Computed values

At the PBEsol level, the (0 0 1) surface of Ti₃Sn [Cmcm] (film thickness 4.7 Å) shows a surface energy σ of 1.7 J m⁻².
According to r2SCAN, the (0 0 1) surface of anatase HfO₂ (film thickness 5.2 Å) (remark: doubtful: it includes the strain energy of another functional's geometry) has a surface energy σ of 1.5 J m⁻².